Simulation summary

B2GP-PLYP-D3(BJ)//ωB97X-D3(BJ) run on gas-phase dissociative electron attachment e⁻ + Ta(NtBu)Br3 → TaBr3 + NtBu⁻ (remark: not checked against measurements; a ground state's spin is unsure) finished: E_th (thermochemical, 0 K) = 6.60 eV
DD-r2SCAN run on β-Ga2O3 in C2/m, C on O's site next to C on O's site, in its lowest form at each charge (remark: not checked against measurements) finished: ΔV_rel (q = +2, E_F = E_V) = 8.7 Å^3, V_rel (q = +2, E_F = CBM) = 23.0 Å^3, linear strain dependence of the formation energy under in-plane biaxial tension on (001), defect charge +2, Fermi level pinned at the valence band edge = -49 meV/%, strain derivative of the defect formation energy under uniaxial tension along [100], charge state +2, Fermi level at the VBM = 60 meV/%
PBEsol (partly with r2SCAN force constants) + T-matrix and Boltzmann transport run on GaSb, substitutional hydrogen impurity at the antimony site, q = -2, H relaxed off-site to a vacancy–interstitial-like geometry, no electron–phonon scattering, defect density 1e20 cm⁻³ (remark: the same calculation in r2SCAN missed its lab check on dopants that give free carriers; from a small supercell, whose images affect the defect strongly; the host's gap nearly or wholly closes in this functional; rough, as an atom is too loosely held to be harmonic) finished: average defect scattering rate of 0.5 THz phonons from mass contrast alone = 0.062 ns⁻¹, average defect scattering rate of 1 THz phonons from mass contrast alone = 1.1 ns⁻¹, average defect scattering rate of 1.5 THz phonons from mass contrast alone = 9.4 ns⁻¹, average defect scattering rate of 2 THz phonons from mass contrast alone = 37 ns⁻¹, average defect scattering rate of 3 THz phonons from mass contrast alone = 21 ns⁻¹
HSE06 run on an interstitial O2 molecule in amorphous In-Ga-Zn oxide (In:Ga:Zn = 1:1:2), at a site beside a void where it rests at charge 0 as a triplet O2 molecule, with O bonded to no metal, and O bonded to Zn at 2.36 Å, Zn at 2.44 Å (remark: a learned potential made the glass; not checked against measurements, and a related check on crystals missed; one site in one model) finished: effective electron correlation energy (U) = -0.13 eV
r2SCAN run on In-Ga-Zn oxide (amorphous, 2:3:1 metal atomic ratio), In atom (bonded to 5 O; 2.82 Å from the defect) at interstitial H (charge +1; as a hydroxyl; nearest metals Ga at 2.4 Å, Zn at 2.8 Å, In at 2.8 Å, In at 3.4 Å and In at 3.5 Å) (remark: not checked against measurements; a learned potential made the glass; without the cell's charged background, about 0.2 eV higher per unit of positive charge; with the core hole its sign may differ) finished: initial-state In 1s binding energy relative to the average for indium in the defect-free film = 0.68 eV, defect-induced initial-state shift in the In 1s binding energy of the same atom = 0.39 eV
B2GP-PLYP-D3(BJ)//ωB97X-D3(BJ) run on gas-phase ion-pair formation e⁻ + RhCp(CO)(PMe3) → Rh(CO)(PMe3)⁺ + Cp⁻ + e⁻ (remark: not checked against measurements) finished: E_th (thermochemical, 0 K) = 8.37 eV
B2GP-PLYP-D3(BJ)//ωB97X-D3(BJ) run on e + YF3 → F + YF2+ + 2e (dissociative ionization, gas phase) (remark: not checked against measurements) finished: E_th (thermochemical, 0 K) = 13.15 eV
r2SCAN-D4//ωB97X-D3(BJ) run on gaseous CoO2, name: cobalt dioxide (remark: a ground state's spin is unsure) finished: ΔE_elec(sextet − quartet) = 0.32 eV
ωB97M-V//ωB97X-D3(BJ) run on gaseous TaS, name: tantalum monosulfide (remark: a ground state's spin is unsure) finished: relative electronic energy of the quartet state (doublet = 0) = 0.40 eV
r2SCAN run on low-density amorphous InGaZnO4 (5.24 g/cm³), hydroxyl's H at interstitial H (charge -1; with two electrons trapped on metals) (remark: such values missed their lab check, which had only other elements; a learned potential made the glass; some sites may ionize in a larger cell; some sites aren't minima in HSE06; most sites include a lasting rearrangement of the glass; most sites are probably less stable than at charge +1) finished: size of the quadrupole coupling C_Q of ²H (mean over the 3 sites where its O is bonded to 3 In) = 0.257 MHz, average absolute value of C_Q(²H) across the 6 O–H sites whose O has 1 In and 1 Ga bonded neighbors = 0.240 MHz, average absolute value of C_Q(²H) across the 6 O–H sites whose O has 1 In and 1 Zn bonded neighbors = 0.286 MHz, average absolute value of C_Q(²H) across the 3 O–H sites whose O has 1 In and 2 Zn bonded neighbors = 0.268 MHz
r2SCAN-D4//ωB97X-D3(BJ) run on gas-phase reaction e + AsBr3 → AsBr2 + Br⁺ + 2e (remark: not checked against measurements) finished: E_th (thermochemical, 0 K) = 14.40 eV
rev-vdW-DF2 run on single Ir adatom on clean tetragonal W2N(001) (β-Mo2N structure) (remark: the surface is metastable, as it has a lower form) finished: nearest-neighbor N distance at the saddle point of the minimum-barrier hop = 2.31 angstrom, h_TS of the easiest hop (zero at the clean surface's outermost atom) = 1.61 angstrom, net Bader charge at the saddle point of the lowest-energy hopping path = -0.56 e, adatom spin moment magnitude (Hirshfeld) at the lowest-barrier hopping saddle point = 0.00 μ_B
LC-ωPBE-D3(BJ)/SMD//B3LYP-D4 run on the aqueous cleavage of the Si-F bond of Si(OH)3-F by water (helped by F⁻), 3 further explicit waters, etchant at 1 mol/L, associative path (remark: this method missed its lab check; the vibrations don't confirm a saddle) finished: G(TS2) − G(separated reactants) for H transfer at 25 °C = 33.9 kJ mol⁻¹
ωB97M-V//ωB97X-D3(BJ) run on the gas-phase ion-pair formation e⁻ + HfCl2(NH2)2 → HfCl2(NH2)⁺ + NH2⁻ + e⁻ (remark: not checked against measurements) finished: E_th (thermochemical, 0 K) = 11.05 eV
HSE06 run on diamond cubic Si in Fd-3m, Au on Si's site next to N on Si's site, charge +1, spin 1/2, about C1 symmetry, nucleus: Si with 4 Si at 2.35 to 2.36 Å, 3.76 Å from the atom with the most spin finished: spin density integrated over the atom's Voronoi cell = 0.034 electrons, s-orbital spin population in the atom's PAW sphere = 0.002 electrons, p contribution to the site's PAW-sphere spin magnetisation = 0.014 electrons, d-projected spin magnetization within the atom's PAW sphere = 0.001 electrons
r2SCAN run on B2NiW2 in #71, r2SCAN-optimized geometry with lattice parameters a < b < c finished: ballistic conductance per unit area across the (111) plane = 0.432 ×10¹⁵ S/m²
ωB97X-D3(BJ) run on gaseous MgI(NH2)⁻, doublet, anion of: amidoiodomagnesium finished: net Hirshfeld charge on the Mg atom = -0.01 e, net Hirshfeld charge on the I atom = -0.53 e, amido ligand charge (Hirshfeld) = -0.46 e, net Hirshfeld spin population at the Mg site = 0.86, net Hirshfeld spin population at the I site = 0.08, Hirshfeld ρ_spin(NH2) = 0.06
PBE0-D3(BJ)/SMD//B3LYP-D4 with no outer waters run on the aqueous equilibrium [CoF(H2O)5]⁺ + F⁻ ⇌ [CoF2(H2O)4] + H2O (remark: the same calculation in ωB97M-V/SMD missed its lab check; the method's mean absolute error on like measurements is 8.8 log units) finished: binding constant expressed as log10 K at 25 °C = 10.1
transition-state theory on optB88-vdW//r2SCAN+rVV10 run on Ru(0001) (clean surface), reaction [C2H3O2]* + Ta(NMe2)5 → NMe2* + [C2H3O2]Ta(NMe2)4* (Ta(NMe2)5 = pentakis(dimethylamido)tantalum) at a full inhibitor layer of acetic acid (bound by AcOH → C2H3O2* + ½ H2; 7.6 per nm²), 1.57 nm² supercell, gas pressure 10 Pa (remark: not checked against measurements; a surface atom is drawn up, over an unknown barrier; from a constrained structure, not a true saddle; with estimated vibrations) finished: log10 of the surface reaction rate constant relative to the adsorbed state, k in s⁻¹, T = 250 °C = -55.6
r2SCAN-D4/SMD//B3LYP-D4 run on Si-Si cleavage step of SiGe etching by aqueous HF (modeled with the Si(GeH3)(SiH3)(OH)-SiH3 cluster), 3 added explicit waters, c(etchant) = 1 mol/L, along the associative path (remark: this method missed its lab check) finished: Gibbs free energy of association of the separated reactants into the reactant complex at 25 °C = 15.9 kJ mol⁻¹, free energy of TS1 with respect to the isolated reactants at 25 °C (Si–F formation with 2 H transfers) = 48.5 kJ mol⁻¹, ΔG of the adduct intermediate with respect to the separate reactants at 25 °C = 44.2 kJ mol⁻¹, relative Gibbs energy of TS2 at 25 °C (Si-Si bond cleavage and 2 H transfers, separated reactants = 0) = 92.0 kJ mol⁻¹, G_rel of the product complex (25 °C, reference: infinitely separated reactants) = -76.0 kJ mol⁻¹
r2SCAN run on Σ67 (337)[1-10] symmetric tilt grain boundary in rock-salt TaC (remark: not checked against measurements) finished: grain boundary energy = 2.389 J m⁻², excess volume per area, ΔV/A = 0.38 angstrom
scalar-relativistic MP2 run on neutral Nb atom interacting with a neutral Lu atom in vacuum, lowest electronic state found, head-on collision, vs. center-of-mass energy (remark: not checked against measurements; less sure, as one determinant describes the pair poorly; far from CCSD(T), as second order isn't enough) finished: closest-approach distance at 3 eV = 1.736 angstrom
harmonic transition-state theory on optB88-vdW//rev-vdW-DF2 run on the reaction SiClF* → SiF* + Cl* on Si-terminated tetragonal MoSi2(112) (remark: the same calculation in rev-vdW-DF2 missed its lab check on barriers; the surface itself rearranges) finished: log10 of the backward rate constant in site⁻¹ s⁻¹ at 300 °C and unit coverages = 8.4
r2SCAN+rVV10 run on SiO2(101) surface (α-cristobalite) bearing 4.9 OH/nm² as single silanols, reaction O-InMe2* + O3 → O-InMe(OOOMe)* (oxidant's insertion; following O-H* + InMe3 → O-InMe2* + CH4; the grafted In is bonded to one O and one OH of the surface), surface cell area 1.63 nm² (remark: not checked against measurements; one determinant describes ozone poorly) finished: apparent activation energy (TS relative to the separated reactants) = -0.58 eV, reverse activation barrier E_a(rev) = 2.13 eV